Simulation summary

According to PBEsol on r2SCAN geometries, Na migration by the interstitial mechanism in RuSi (space group Pm-3m) (remark: not checked against measurements) has a barrier to long-range 3D migration of 2.84 eV and a highest saddle-point energy along the Na diffusion path relative to bulk Na of 10.67 eV.
According to HISS + one-dimensional multiphonon theory with HSE06 coupling, a Si_Y center in bixbyite Y₂O₃ (Y site, CN = 6 (O), d_avg = 2.28 Å, M = 0 μB (q = -1), 1 μB (q = -2), metastable at q = -1) (remark: it has rearranged away from the named sites; other routes probably dominate; such values missed their lab check badly, and real capture can be far faster) has a direct MPE electron capture cross section at 300 K (initial charge -1) of 6.8e-19 cm².